Computed values

Within r2SCAN+U shifted to the HSE06 gap, Rb2CaNiF6 [Fm-3m] is found to have a direct absorption onset at α = 10 μm⁻¹ of 8.33 eV, an α$_{dir}$(589 nm) of 0.00 per μm and an ideal PCE at 0.5 μm absorber thickness (direct transitions only) of 0.0 %.
C$_{10}$H$_{8}$N$_{6}$ [P2$_{1}$/c] was studied in HSE06 hybrid DFT, where its calculated electronic band gap equals 3.85 eV.